Simulation summary

compound; case; functional; remark; log10 of the rate of crossing the barrier in s⁻¹ (from the gas at 1 Torr, per free site, 300 °C); log10 of the rate of crossing the barrier in s⁻¹ (from the gas at 1 Torr, per free site, 400 °C); log10 of the rate constant of crossing the barrier in s⁻¹ (from the adsorbed state, 100 °C); log10 of the rate constant of crossing the barrier in s⁻¹ (from the adsorbed state, 200 °C); log10 of the rate constant of crossing the barrier in s⁻¹ (from the adsorbed state, 300 °C); log10 of the rate constant of crossing the barrier in s⁻¹ (from the adsorbed state, 400 °C)
α-cristobalite SiO₂(101) surface with 4.9 single silanol groups/nm²; "reaction Y-O-H* + SiCl4 → Y-O-SiCl3* + HCl (next cycle's ligand exchange; following O-H* + YCp3 → O-Y(C5H5)2* + CpH and then O-Y(C5H5)2* + H2O → O-Y(C5H5)(OH)* + CpH and then O-Y(C5H5)(OH)* + H2O → O-Y(OH)2* + CpH; the grafted Y is bonded to three O and one OH of the surface), 1.63 nm² cell"; transition-state theory on r2SCAN+rVV10; "this method missed its lab check on barriers; a barrierless path may exist; a higher saddle may lie on the way; a surface group had already gained or lost an atom, unlike in the equation; the starting fragment isn't quite the equation's"; 3.9; 3.4; 4.8; 6.6; 7.7; 8.6